Relaxed structures from a DFT study of interstitial H in amorphous In-Ge oxide (In:Ge = 5:1)

They can include metastable forms and reference structures, such as a clean host or a free molecule. Learned potentials proposed many of the starting structures, and made any amorphous part.

A periodic cell (Ge10HIn50O95, charge +1), relaxed in r2SCAN:
156
Lattice="12.6994 0 0 0 12.6994 0 0 0 12.6994" pbc="T T T"
In 6.159 3.217 0.113
O 5.197 10.809 0.078
In 9.737 3.029 0.327
In 0.211 10.553 0.325
In 8.924 9.305 0.447
O 4.152 4.014 0.486
O 0.436 8.494 0.528
O 12.357 12.644 0.508
O 12.546 6.018 0.905
O 9.486 7.084 0.904
O 7.223 12.683 0.882
In 3.303 1.883 0.981
O 6.779 5.567 1.065
O 3.343 9.109 1.199
In 3.373 11.159 1.216
O 1.632 3.33 1.336
Ge 6.369 11.238 1.3
O 7.803 2.754 1.463
In 12.35 4.08 1.535
In 11.43 7.639 1.609
O 7.405 9.902 1.799
Ge 11.44 0.448 1.894
O 10.181 4.447 1.889
O 10.574 9.573 1.867
O 11.19 2.166 1.965
O 9.932 12.261 1.979
In 5.209 6.721 2.079
In 8.528 5.672 2.193
O 1.328 10.491 2.215
O 2.882 0.198 2.258
In 3.064 4.611 2.255
In 8.295 0.782 2.471
O 3.027 6.682 2.537
In 1.804 8.393 2.455
O 4.612 2.36 2.653
O 5.34 11.436 2.729
O 4.948 4.948 3.343
O 12.68 7.692 3.336
O 5.234 8.373 3.297
O 12.198 12.476 3.349
In 6.411 3.354 3.355
O 7.534 6.982 3.464
In 10.168 10.811 3.567
In 10.134 3.289 3.739
In 1.554 11.923 3.658
In 4.787 0.609 3.762
O 12.19 4.119 3.764
In 6.712 9.763 3.826
O 6.879 1.312 3.903
O 8.235 4.263 3.922
O 8.121 11.396 3.877
O 10.16 7.1 4.033
O 9.738 1.299 4.191
O 2.298 4.231 4.25
Ge 11.627 7.878 4.703
Ge 0.785 3.576 4.812
Ge 8.538 7.25 4.837
O 2.229 9.062 4.755
O 3.483 11.998 4.793
O 0.795 1.822 4.92
In 4.035 8.086 4.939
O 11.163 9.522 5.022
In 11.733 0.629 5.335
In 4.089 4.364 5.343
O 8.064 8.86 5.362
In 8.22 0.096 5.451
O 3.854 1.986 5.583
O 6.092 3.611 5.572
O 5.295 9.803 5.574
O 10.314 11.864 5.583
O 0.823 11.944 5.661
O 5.799 12.624 5.825
O 10.135 3.578 5.856
O 4.364 6.395 5.982
O 8.804 6.122 6.17
O 12.068 7.036 6.156
Ge 4.619 11.351 6.216
In 2.285 0.763 6.28
In 8.087 3.983 6.268
O 0.46 4.266 6.414
In 11.197 5.151 6.471
In 1.536 10.006 6.491
In 5.653 1.919 6.708
O 8.03 1.75 6.791
In 10.415 10.321 6.979
O 8.158 11.258 6.989
O 3.041 11.456 7.159
In 6.955 9.483 7.259
O 11.612 1.297 7.381
O 3.797 4.222 7.49
O 12.579 9.608 7.617
O 6.698 7.52 7.738
In 5.305 5.932 7.805
O 1.599 1.88 7.881
O 5.395 10.917 7.877
O 7.041 4.746 8.034
In 1.821 4.278 8.076
O 9.881 8.584 8.142
O 2.816 8.792 8.051
In 8.624 6.796 8.23
In 9.637 1.616 8.262
O 10.691 5.868 8.325
In 11.964 7.536 8.377
O 1.286 6.378 8.485
O 5.791 1.252 8.571
In 7.062 12.206 8.602
Ge 0.035 1.747 8.756
O 9.395 3.605 8.791
O 10.978 11.065 8.927
Ge 2.582 7.407 9.123
In 3.573 10.621 9.081
H 4.01 3.404 9.216
O 7.586 9.989 9.258
O 0.377 3.479 9.417
O 4.012 6.38 9.415
O 8.835 0.197 9.513
Ge 12.535 10.298 9.555
O 1.456 11.028 9.593
O 11.164 1.875 9.802
In 7.72 4.049 9.982
O 12.495 8.606 10.041
O 3.477 12.563 9.995
O 0.509 0.641 10.148
O 3.781 3.179 10.14
In 11.042 4.098 10.14
In 9.519 9.986 10.052
O 8.184 6.365 10.234
O 4.62 9.411 10.373
In 4.981 1.293 10.497
O 6.274 12.229 10.582
O 11.663 6.036 10.74
O 2.227 7.836 10.815
Ge 1.967 12.544 10.872
In 6.466 10.165 11.036
O 7.146 2.316 11.107
O 6.038 4.753 11.118
O 11.916 10.983 11.208
In 11.347 0.323 11.271
In 3.923 5.078 11.315
O 1.855 5.115 11.425
In 7.987 0.347 11.536
O 9.333 4.414 11.538
In 9.843 6.579 11.543
O 10.079 8.631 11.5
In 1.189 3.182 11.601
In 0.584 6.843 11.749
O 8.525 10.923 11.748
In 6.681 6.594 11.842
O 2.156 1.383 11.919
In 3.772 8.594 12.015
O 11.893 3.319 12.184
O 7.12 8.519 12.157
O 2.07 11.336 12.195
O 9.763 1.093 12.332
O 4.982 1.459 12.555
O 4.648 6.798 12.551

A periodic cell (Ge10HIn50O95, charge +1), relaxed in HSE06:
156
Lattice="12.6994 0 0 0 12.6994 0 0 0 12.6994" pbc="T T T"
In 6.165 3.181 0.092
O 5.228 10.834 0.097
In 0.253 10.554 0.309
In 9.716 3.013 0.351
In 8.906 9.285 0.426
O 4.17 3.993 0.501
O 0.411 8.491 0.514
O 12.344 12.622 0.523
O 12.555 6.008 0.928
O 9.503 7.06 0.88
O 7.266 12.682 0.893
In 3.326 1.875 0.98
O 6.78 5.61 1.085
O 3.308 9.114 1.147
In 3.395 11.15 1.171
O 1.639 3.325 1.344
Ge 6.401 11.249 1.31
O 7.787 2.749 1.453
In 12.344 4.068 1.54
In 11.428 7.644 1.59
O 7.417 9.902 1.802
Ge 11.461 0.456 1.915
O 11.17 2.165 1.94
O 10.17 4.437 1.905
O 10.502 9.53 1.884
O 9.963 12.265 2.04
In 5.208 6.699 2.102
O 2.913 0.166 2.219
In 8.531 5.676 2.19
O 1.331 10.477 2.218
In 3.053 4.605 2.256
In 1.803 8.386 2.442
In 8.314 0.791 2.484
O 3.015 6.673 2.475
O 4.633 2.314 2.653
O 5.381 11.43 2.74
O 4.921 4.922 3.344
O 12.652 7.731 3.325
O 5.218 8.354 3.307
In 6.396 3.341 3.36
O 12.284 12.572 3.35
O 7.53 6.962 3.458
In 10.1 10.765 3.562
In 1.59 11.926 3.634
In 4.822 0.583 3.762
In 10.124 3.306 3.756
O 12.194 4.086 3.753
In 6.683 9.767 3.816
O 6.897 1.31 3.906
O 8.211 4.251 3.908
O 8.107 11.394 3.897
O 10.133 7.082 4.062
O 9.746 1.323 4.192
O 2.296 4.237 4.265
Ge 11.595 7.883 4.689
Ge 0.781 3.588 4.821
Ge 8.506 7.248 4.839
O 2.244 9.038 4.777
O 3.496 12.008 4.786
O 0.801 1.847 4.969
In 4.05 8.094 4.97
O 11.097 9.511 5.013
In 11.766 0.616 5.339
O 8.008 8.851 5.343
In 4.083 4.364 5.365
In 8.248 0.108 5.454
O 3.862 1.986 5.615
O 6.079 3.601 5.574
O 5.287 9.811 5.571
O 10.33 11.873 5.566
O 0.857 11.951 5.638
O 5.799 12.62 5.818
O 10.104 3.649 5.852
O 4.416 6.396 5.977
O 12.062 7.045 6.133
O 8.725 6.14 6.183
Ge 4.622 11.354 6.214
In 2.291 0.777 6.28
In 8.058 4.011 6.252
O 0.438 4.289 6.411
In 11.191 5.17 6.509
In 1.544 10.018 6.479
In 5.673 1.902 6.696
O 8.049 1.766 6.783
In 10.416 10.354 6.978
O 8.162 11.266 6.984
O 3.048 11.449 7.146
In 6.962 9.491 7.258
O 11.6 1.305 7.386
O 3.75 4.262 7.492
O 12.576 9.643 7.58
In 5.311 5.945 7.819
O 6.698 7.54 7.779
O 1.583 1.869 7.879
O 5.393 10.912 7.867
O 7.021 4.723 8.044
In 1.785 4.29 8.07
O 9.853 8.63 8.116
O 2.801 8.791 8.074
In 8.626 6.831 8.24
In 9.634 1.643 8.273
O 10.673 5.958 8.31
In 11.962 7.596 8.319
O 5.789 1.225 8.549
O 1.279 6.383 8.476
In 7.064 12.199 8.6
Ge 0.031 1.739 8.759
O 9.438 3.62 8.842
O 10.974 11.054 8.938
Ge 2.569 7.396 9.126
In 3.566 10.621 9.071
H 4.009 3.412 9.207
O 7.572 10.007 9.258
O 0.375 3.464 9.419
O 4.012 6.393 9.419
O 8.818 0.219 9.491
Ge 12.531 10.314 9.561
O 1.452 11.034 9.588
O 11.175 1.848 9.813
In 7.737 4.061 9.991
O 12.48 8.618 9.997
In 9.502 9.983 10.039
O 3.478 12.562 9.986
O 3.832 3.179 10.135
O 0.518 0.641 10.152
In 11.057 4.047 10.216
O 8.189 6.35 10.237
O 4.593 9.45 10.404
In 4.993 1.283 10.473
O 6.286 12.232 10.581
O 11.667 5.991 10.773
O 2.198 7.807 10.817
Ge 1.974 12.554 10.862
In 6.454 10.173 11.036
O 7.161 2.313 11.091
O 6.064 4.747 11.15
O 11.939 10.993 11.212
In 11.371 0.325 11.298
In 3.948 5.052 11.325
O 1.883 5.088 11.434
In 8.001 0.343 11.52
In 9.851 6.569 11.524
O 10.043 8.619 11.471
In 1.205 3.173 11.618
O 9.341 4.4 11.569
O 8.521 10.915 11.738
In 0.59 6.789 11.768
O 2.166 1.386 11.917
In 6.689 6.589 11.863
In 3.759 8.541 11.992
O 7.109 8.519 12.136
O 11.918 3.301 12.195
O 2.074 11.356 12.184
O 9.767 1.092 12.32
O 4.98 1.456 12.525
O 4.653 6.778 12.538

A periodic cell (Ge10HIn50O95, charge -1), relaxed in r2SCAN:
156
Lattice="12.6994 0 0 0 12.6994 0 0 0 12.6994" pbc="T T T"
In 9.28 2.988 0.156
In 0.276 10.59 0.263
In 6.049 3.283 0.406
In 8.892 9.234 0.503
O 3.968 4.176 0.558
O 0.364 8.532 0.604
O 12.403 12.648 0.595
O 9.558 7.048 0.922
O 7.192 12.673 0.886
In 3.285 2.109 1.036
O 6.776 5.455 0.996
O 1.413 3.22 1.127
O 12.689 5.932 1.137
O 3.288 9.218 1.189
In 3.375 11.287 1.204
In 12.089 3.908 1.264
Ge 6.319 11.223 1.29
In 2.187 5.145 1.53
O 10.06 4.36 1.646
O 7.786 2.698 1.689
In 11.462 7.571 1.768
O 7.346 9.899 1.803
Ge 11.311 0.402 1.872
O 11.086 2.106 1.945
O 10.47 9.443 2.018
O 9.849 12.153 1.989
In 5.083 6.519 2.071
In 8.506 5.673 2.156
O 1.373 10.666 2.214
O 2.894 0.402 2.296
O 5.034 2.373 2.329
In 8.27 0.74 2.511
O 2.968 6.776 2.462
In 1.86 8.586 2.607
O 5.153 11.549 2.563
O 5.26 8.25 3.298
O 12.079 12.431 3.339
O 7.739 7.18 3.417
O 5.288 4.986 3.477
O 0.065 7.734 3.458
In 4.794 0.756 3.627
In 6.596 3.326 3.607
O 12.184 4.052 3.568
In 10.177 10.739 3.648
In 1.469 12.235 3.567
In 10.169 3.327 3.736
O 2.296 4.242 3.701
In 6.924 9.432 3.82
O 8.388 4.416 3.891
O 8.099 11.249 3.949
O 6.884 1.162 4.017
O 10.3 6.921 4.128
O 9.726 1.318 4.194
Ge 0.895 3.57 4.493
O 0.858 1.793 4.717
O 2.327 9.123 4.727
Ge 8.661 7.096 4.898
Ge 11.705 7.749 4.853
O 3.769 12.184 4.928
In 3.982 4.442 5.007
In 4.151 8.201 5.029
O 3.918 2.208 5.141
O 11.197 9.397 5.125
In 11.692 0.67 5.266
In 8.175 0.022 5.477
O 8.221 8.724 5.465
O 5.46 9.896 5.556
O 10.358 11.804 5.555
O 0.959 12.035 5.583
O 6.358 3.533 5.758
O 10.319 3.58 5.888
O 4.206 6.407 5.937
O 0.866 4.293 6.117
In 2.472 0.866 6.218
O 8.705 6.001 6.24
O 12.136 6.912 6.313
Ge 4.759 11.428 6.313
In 1.529 10.079 6.422
O 5.981 0.069 6.454
In 8.292 3.808 6.606
In 11.639 4.829 6.792
O 8.243 1.559 6.868
In 5.257 2.206 6.954
In 10.381 10.248 6.985
O 8.256 11.142 7.015
O 3.109 11.3 7.121
O 3.955 4.102 7.213
O 11.64 1.125 7.316
In 7.008 9.428 7.291
H 3.862 1.093 7.562
O 12.624 9.669 7.631
In 5.285 5.848 7.666
O 6.61 7.491 7.693
O 1.574 1.954 7.762
O 2.8 8.732 8.02
O 5.436 10.82 7.973
In 2.04 4.146 8.126
O 7.069 4.855 8.172
O 9.912 8.483 8.194
In 9.719 1.411 8.285
In 8.526 6.692 8.261
O 10.652 5.753 8.399
In 11.908 7.491 8.456
In 7.068 12.261 8.472
Ge 0.004 1.823 8.588
O 1.27 6.291 8.563
O 9.212 3.425 8.713
O 12.618 3.677 8.672
O 6.087 2.044 8.939
O 10.932 11.025 8.922
Ge 2.572 7.362 9.093
In 3.548 10.532 9.053
O 3.993 6.307 9.323
O 7.629 9.914 9.284
O 8.777 0.119 9.549
Ge 12.539 10.364 9.515
O 1.461 11.121 9.546
O 11.182 1.864 9.714
In 7.426 3.632 9.882
O 3.505 12.55 9.919
In 10.956 4.132 10.025
O 0.645 0.873 10.075
O 2.769 3.629 10.07
O 12.51 8.671 10.055
In 9.531 9.949 10.092
O 8.175 6.611 10.297
O 4.628 9.384 10.371
In 4.965 1.204 10.47
O 6.301 12.266 10.473
O 11.706 6.067 10.811
O 2.274 7.86 10.787
Ge 2.001 12.581 10.829
In 6.482 10.124 11.01
O 5.923 4.612 11.107
In 3.835 5.111 11.246
O 12.03 11.169 11.162
In 11.601 0.624 11.38
O 9.36 4.469 11.396
In 1.348 3.217 11.548
In 9.843 6.608 11.537
In 8.06 0.251 11.569
O 7.513 2.385 11.613
O 10.16 8.679 11.592
In 6.654 6.515 11.764
In 0.552 7.027 11.759
O 8.465 10.853 11.791
O 12.003 3.165 11.883
O 2.2 1.295 11.979
O 1.862 5.37 12.027
In 3.809 8.624 12.054
O 2.135 11.314 12.132
O 7.076 8.459 12.217
O 9.853 1.041 12.38
O 4.877 1.695 12.4
O 4.65 6.791 12.527
O 5.208 10.822 12.693

A periodic cell (Ge10HIn50O95, charge -1), relaxed in HSE06:
156
Lattice="12.6994 0 0 0 12.6994 0 0 0 12.6994" pbc="T T T"
O 5.243 10.841 0.015
In 9.336 2.957 0.177
In 0.325 10.583 0.222
In 6.083 3.262 0.397
In 8.884 9.231 0.494
O 12.358 12.603 0.538
O 3.994 4.131 0.552
O 0.345 8.544 0.617
O 9.562 7.054 0.933
O 7.237 12.673 0.906
In 3.32 2.081 1.001
O 6.77 5.46 1.007
O 1.425 3.204 1.148
O 12.633 5.972 1.109
O 3.258 9.212 1.158
In 3.408 11.265 1.192
In 12.099 3.941 1.255
Ge 6.348 11.241 1.305
In 2.263 5.082 1.558
O 7.809 2.704 1.679
O 10.07 4.377 1.696
Ge 11.297 0.424 1.81
O 11.044 2.123 1.8
In 11.443 7.608 1.794
O 7.353 9.903 1.812
O 10.414 9.439 2.046
O 9.849 12.176 2.018
In 8.501 5.67 2.143
In 5.094 6.52 2.091
O 1.381 10.665 2.201
O 2.924 0.391 2.268
O 5.063 2.352 2.325
O 2.959 6.776 2.419
In 8.291 0.782 2.528
In 1.846 8.58 2.602
O 5.166 11.558 2.558
O 5.258 8.241 3.304
O 12.105 12.558 3.288
O 7.74 7.163 3.404
O 12.189 4.032 3.539
O 5.256 4.969 3.474
O 0.024 7.762 3.498
In 1.443 12.285 3.477
In 4.818 0.751 3.62
In 6.58 3.328 3.623
In 10.155 3.388 3.73
O 2.294 4.277 3.732
In 10.131 10.742 3.652
In 6.919 9.418 3.817
O 8.35 4.428 3.878
O 6.902 1.157 4.029
O 8.082 11.235 3.983
O 9.775 1.381 4.152
O 10.278 6.89 4.188
Ge 0.887 3.6 4.498
O 0.854 1.841 4.739
O 2.338 9.106 4.715
Ge 8.623 7.059 4.901
Ge 11.664 7.748 4.9
In 3.984 4.457 5.031
In 4.161 8.215 5.035
O 3.865 12.218 4.975
O 3.929 2.229 5.13
O 11.108 9.38 5.137
In 11.671 0.722 5.23
In 8.164 0.006 5.501
O 8.144 8.671 5.461
O 10.376 11.829 5.515
O 1.038 12.082 5.491
O 5.471 9.893 5.559
O 6.357 3.507 5.77
O 10.299 3.649 5.87
O 4.26 6.427 5.935
O 0.843 4.33 6.11
In 2.481 0.91 6.17
O 8.619 5.994 6.259
Ge 4.798 11.429 6.341
O 12.089 6.945 6.381
In 1.557 10.152 6.351
O 6.042 0.049 6.553
In 8.282 3.808 6.616
O 8.322 1.587 6.809
In 11.635 4.842 6.791
In 5.246 2.204 6.966
In 10.425 10.279 6.992
O 8.3 11.087 7.002
O 3.146 11.267 7.115
O 3.929 4.125 7.208
O 11.636 1.137 7.3
In 7.021 9.386 7.275
H 3.856 1.076 7.53
O 12.633 9.957 7.541
In 5.262 5.862 7.697
O 1.57 1.96 7.752
O 6.597 7.491 7.786
O 5.445 10.758 7.976
In 2.024 4.143 8.135
O 2.755 8.713 8.073
O 7.039 4.851 8.181
O 9.91 8.457 8.238
In 9.713 1.427 8.286
In 8.492 6.655 8.293
O 10.584 5.675 8.398
In 7.112 12.112 8.511
Ge 0.001 1.82 8.577
O 1.261 6.244 8.575
In 11.826 7.358 8.614
O 12.59 3.664 8.656
O 9.167 3.403 8.763
O 10.885 11.021 8.948
O 5.998 2.124 8.967
In 3.535 10.503 9.047
Ge 2.523 7.34 9.122
O 3.969 6.313 9.346
O 7.616 9.937 9.288
Ge 12.555 10.396 9.413
O 8.751 0.156 9.536
O 1.483 11.138 9.56
O 11.19 1.841 9.714
In 7.358 3.593 9.866
O 12.573 8.716 9.915
O 3.515 12.54 9.905
In 10.95 4.108 10.037
O 0.639 0.86 10.067
O 2.736 3.668 10.079
In 9.529 9.873 10.08
O 8.198 6.564 10.337
O 4.599 9.41 10.42
In 4.966 1.166 10.467
O 6.314 12.256 10.479
O 11.724 6.18 10.709
O 2.231 7.801 10.827
Ge 2.009 12.583 10.803
In 6.473 10.109 11.033
O 5.925 4.613 11.123
O 12.063 11.115 11.12
In 11.547 0.469 11.283
In 3.843 5.094 11.253
O 9.468 4.481 11.484
In 8.058 0.246 11.568
O 7.554 2.402 11.62
In 1.357 3.208 11.562
In 9.865 6.59 11.571
O 10.162 8.658 11.599
In 6.663 6.501 11.782
O 8.468 10.838 11.775
O 2.237 1.313 11.939
O 12.041 3.316 11.856
In 0.556 6.949 11.855
In 3.778 8.565 12.048
O 1.896 5.346 12.098
O 2.151 11.356 12.139
O 7.089 8.447 12.206
O 9.869 1.012 12.316
O 4.918 1.682 12.386
O 4.663 6.773 12.535

A periodic cell (Ge10In50O95), relaxed in r2SCAN:
155
Lattice="12.6994 0 0 0 12.6994 0 0 0 12.6994" pbc="T T T"
O 5.227 10.859 0.016
In 9.325 2.968 0.224
In 0.28 10.558 0.249
In 6.129 3.356 0.297
O 4.061 4.1 0.53
In 8.934 9.241 0.495
O 0.402 8.503 0.615
O 12.456 12.641 0.597
O 9.577 7.052 0.937
O 7.247 12.694 0.876
O 6.853 5.436 0.958
In 3.378 2.04 1.094
O 12.675 5.923 1.109
O 1.5 3.178 1.176
O 3.341 9.168 1.205
In 3.41 11.227 1.208
In 12.161 3.896 1.279
Ge 6.38 11.248 1.271
In 2.353 5.056 1.585
O 7.757 2.683 1.691
O 10.11 4.332 1.776
In 11.469 7.565 1.783
O 7.406 9.918 1.789
Ge 11.341 0.39 1.855
O 11.129 2.097 1.938
O 10.525 9.473 1.991
O 9.872 12.163 1.979
In 5.18 6.592 2.084
In 8.556 5.634 2.174
O 1.377 10.595 2.186
O 2.941 0.291 2.316
O 4.915 2.313 2.543
O 3.015 6.752 2.483
In 8.271 0.699 2.559
In 1.858 8.528 2.585
O 5.295 11.47 2.646
O 5.284 8.317 3.298
O 12.088 12.408 3.332
O 5.277 4.989 3.388
O 7.671 7.057 3.378
In 6.566 3.305 3.506
O 0.07 7.71 3.47
In 1.466 12.137 3.537
O 12.286 4.027 3.582
In 10.19 10.742 3.637
In 4.824 0.657 3.74
In 10.254 3.313 3.755
O 2.423 4.152 3.776
In 6.807 9.677 3.809
O 8.132 11.372 3.926
O 8.388 4.287 3.985
O 6.898 1.161 4.091
O 10.268 6.994 4.081
O 9.777 1.315 4.22
Ge 0.976 3.536 4.53
O 0.885 1.755 4.732
O 2.33 9.118 4.74
Ge 8.614 7.185 4.826
Ge 11.693 7.752 4.855
O 3.756 12.068 4.937
In 4.159 8.21 5.007
In 4.104 4.465 5.053
O 11.184 9.403 5.121
In 11.716 0.648 5.258
O 8.134 8.804 5.353
In 8.271 0.107 5.515
O 3.885 2.035 5.477
O 0.922 11.954 5.549
O 6.198 3.624 5.629
O 5.448 9.935 5.576
O 10.361 11.81 5.581
O 10.351 3.624 5.896
O 4.292 6.438 5.944
In 2.354 0.764 6.193
O 0.919 4.253 6.154
O 8.698 6.101 6.18
In 8.247 3.945 6.295
O 12.136 6.923 6.313
In 1.551 10.05 6.45
Ge 4.716 11.429 6.39
O 5.806 0.154 6.686
O 8.187 1.759 6.818
In 11.698 4.831 6.811
In 5.37 2.297 7.006
In 10.445 10.26 6.999
O 8.191 11.2 6.966
O 3.056 11.436 7.195
O 11.674 1.178 7.292
O 4.005 4.137 7.261
In 7.025 9.415 7.262
O 12.617 9.71 7.633
In 5.33 5.891 7.695
O 1.68 1.858 7.82
O 6.685 7.494 7.777
O 7.107 4.79 8.029
O 2.785 8.762 8.035
O 5.389 10.722 7.986
In 2.085 4.129 8.14
In 9.708 1.559 8.242
O 9.912 8.505 8.2
In 8.602 6.642 8.252
O 10.682 5.758 8.381
O 1.301 6.285 8.535
In 11.929 7.472 8.51
In 7.047 12.18 8.514
Ge 0.053 1.798 8.604
O 12.688 3.644 8.688
O 9.288 3.499 8.88
O 10.919 11.051 8.94
O 5.935 2.117 9.002
Ge 2.575 7.365 9.093
In 3.53 10.527 9.098
O 4.024 6.348 9.331
O 7.626 9.995 9.257
O 8.719 0.259 9.474
Ge 12.533 10.387 9.524
O 1.457 11.151 9.555
O 11.225 1.817 9.694
In 7.409 3.623 9.801
O 3.528 12.558 9.893
O 2.821 3.631 10.082
In 11.02 4.105 10.088
O 12.537 8.702 10.052
In 9.536 9.914 10.075
O 0.714 0.924 10.151
O 8.249 6.48 10.291
O 4.63 9.392 10.409
O 6.304 12.28 10.504
In 4.939 1.192 10.583
O 11.781 6.102 10.734
O 2.275 7.815 10.8
Ge 2.039 12.566 10.841
O 5.956 4.64 11.045
In 6.493 10.134 11.019
In 3.875 5.123 11.236
O 12.036 11.18 11.17
In 11.634 0.632 11.39
In 8.098 0.282 11.537
O 7.583 2.444 11.581
In 1.448 3.162 11.584
O 9.572 4.502 11.593
In 9.918 6.597 11.559
O 10.177 8.667 11.579
In 6.721 6.518 11.748
In 0.596 6.942 11.834
O 8.488 10.869 11.761
O 12.106 3.121 11.903
O 2.391 1.277 11.974
O 1.943 5.327 12.101
In 3.81 8.571 12.057
O 2.157 11.293 12.133
O 7.126 8.468 12.177
O 9.882 1.039 12.38
O 5.035 1.635 12.528
O 4.715 6.773 12.547

A periodic cell (Ge10HIn50O95, charge +1), relaxed in r2SCAN:
156
Lattice="12.6994 0 0 0 12.6994 0 0 0 12.6994" pbc="T T T"
O 5.183 10.978 0.044
In 9.335 2.985 0.228
In 6.137 3.333 0.16
In 8.894 9.316 0.384
In 0.003 10.48 0.429
O 4.132 4.031 0.463
O 0.465 8.42 0.544
O 12.478 12.644 0.659
O 7.251 0.05 0.874
O 6.855 5.473 0.927
O 12.392 5.905 0.859
O 9.483 7.114 0.873
In 3.347 1.887 1
In 3.289 11.149 1.113
O 3.4 9.11 1.214
Ge 6.381 11.307 1.268
O 1.68 3.256 1.388
In 12.349 3.905 1.357
O 7.681 2.708 1.63
In 11.424 7.588 1.616
O 10.724 9.647 1.702
O 7.443 9.971 1.746
O 10.148 4.259 1.756
Ge 11.487 0.428 1.999
O 9.958 12.278 1.993
O 11.388 2.13 2.146
In 8.599 5.592 2.106
In 5.325 6.695 2.083
In 3.019 4.683 2.17
O 1.325 10.466 2.187
O 2.941 0.137 2.308
In 1.823 8.389 2.451
In 8.264 0.719 2.574
O 4.738 2.307 2.558
O 3.082 6.717 2.58
O 5.438 11.453 2.755
O 4.994 4.914 3.25
O 5.311 8.393 3.248
O 7.5 6.853 3.324
O 12.681 7.699 3.32
In 6.475 3.315 3.391
O 12.186 12.314 3.421
In 10.241 10.808 3.535
In 4.766 0.615 3.713
In 10.244 3.263 3.737
In 1.605 11.823 3.678
O 12.255 4.141 3.782
In 6.727 9.846 3.779
O 8.341 4.23 3.918
O 10.124 7.074 3.882
O 8.194 11.423 3.885
O 6.822 1.212 4.101
O 9.708 1.288 4.202
O 2.386 4.187 4.176
Ge 8.491 7.195 4.701
Ge 11.58 7.79 4.665
O 2.29 9.158 4.689
Ge 0.878 3.54 4.767
O 0.881 1.769 4.867
In 4.087 8.155 4.869
O 3.674 12.012 4.913
O 11.05 9.429 4.953
O 8.001 8.793 5.229
In 4.151 4.477 5.251
In 11.835 0.578 5.356
In 8.334 0.084 5.515
O 3.963 1.952 5.535
O 6.163 3.711 5.535
O 5.378 9.87 5.545
O 10.385 11.852 5.624
O 0.916 11.91 5.654
O 10.225 3.561 5.879
O 4.452 6.48 5.927
O 8.751 6.151 6.076
O 12.068 6.948 6.087
In 8.186 4.037 6.202
In 2.382 0.743 6.255
O 0.694 4.161 6.423
Ge 4.653 11.314 6.366
In 1.521 9.939 6.494
In 11.463 4.995 6.554
O 5.881 12.635 6.564
In 5.748 2.021 6.673
O 8.011 1.778 6.825
In 10.472 10.235 6.949
O 8.22 11.122 6.927
In 6.989 9.379 7.188
O 3.023 11.387 7.199
O 11.644 1.293 7.344
O 3.972 4.235 7.366
O 12.5 9.464 7.441
In 5.357 5.914 7.77
O 6.723 7.488 7.805
O 1.663 1.771 7.889
O 7.176 4.792 8.004
O 2.74 8.716 8.032
O 5.33 10.635 7.963
In 2.097 4.062 8.233
In 8.659 6.711 8.174
O 9.814 8.564 8.154
In 9.664 1.635 8.252
O 10.713 5.868 8.255
In 11.979 7.534 8.369
O 1.287 6.25 8.494
In 7.04 12.047 8.491
Ge 0.055 1.711 8.72
H 4.849 3.033 8.698
O 5.452 2.262 8.759
O 9.469 3.603 8.844
O 10.96 11.019 8.921
Ge 2.544 7.312 9.092
In 3.477 10.468 9.09
O 7.51 10.008 9.243
O 0.341 3.453 9.288
O 8.678 0.259 9.397
O 4.019 6.353 9.379
O 1.355 11.032 9.559
O 11.178 1.791 9.757
Ge 12.427 10.363 9.751
O 3.419 12.441 9.939
In 7.793 4.102 9.987
O 12.45 8.648 10.047
In 9.436 9.982 9.988
O 3.184 3.294 10.116
O 0.605 0.731 10.197
In 11.141 4.049 10.173
O 8.211 6.352 10.236
O 6.182 12.445 10.385
In 4.629 1.321 10.488
O 4.56 9.41 10.462
O 11.712 6.056 10.655
O 2.196 7.793 10.774
Ge 1.931 12.412 10.874
O 5.984 4.717 10.998
In 6.38 10.245 11.019
In 3.874 5.059 11.256
O 11.879 11.143 11.3
In 1.439 3.096 11.403
In 7.985 0.387 11.463
In 11.592 0.688 11.53
O 7.608 2.542 11.473
O 9.529 4.493 11.539
In 9.906 6.614 11.506
O 10.059 8.685 11.46
O 1.843 5.139 11.69
In 6.657 6.601 11.746
O 8.388 10.958 11.682
In 0.58 6.794 11.783
O 2.308 1.197 11.96
O 12.129 2.985 12.048
In 3.7 8.493 12.037
O 7.07 8.54 12.105
O 1.971 11.171 12.155
O 9.781 1.062 12.404
O 5.037 1.586 12.446
O 4.671 6.751 12.566
